{"formula": "SnNCl", "sg": "P3m1", "case": "-3% uniaxial strain along [1-100]", "xc": "PBE+D3(BJ)", "E(ε) − E(0) [meV per atom]": 5.192, "σ_uniaxial (tensile > 0) [GPa]": -3.221}